Calculated properties

## PtSbS (#198), P = 4 GPa
r2SCAN meta-GGA results
average volume per atom: 20 Å3/atom

## TaNbSe (#99), P4mm configuration, 54% heteroatomic pairs
rVV10 results
average volume per atom: 20 Å3/atom

## ZrTiS₄ (#10), (100) plane strained biaxially by -1.5%
MACE-MPA-0+D3(BJ) (machine-learned potential) results
average volume per atom: 20 Å3/atom

## SnCl2F (I4/mmm), at 2 GPa
GGA-PBEsol results
average volume per atom: 28 Å3/atom